Simulation summary

Calculations on the (11-20) face of PtCo [R-3m, rhombohedral] (d_slab = 5.3 Å) with PBEsol yield a density of states within about 0.2 eV of the Fermi level of 1.253 states/eV per atom, a spin polarisation near the Fermi level of -72.57 % and a largest spin moment on one atom of 2.023 μB. Calculations on the (110) face of LiInO [P4/mmm, tetragonal] (d_slab = 6.4 Å) with PBE yield a work function of 3.8 eV. Calculations on Pb3Sn [P3m1, trigonal] with WC yield a volume of 40 Å³ per atom. With LDA, we obtain for a (11-20)-oriented film of yttrium orthoaluminate (~11 Å thick, indexed on the ordered crystal's axes, outermost O replaced by Se) a computed smallest direct gap of 2.566 eV.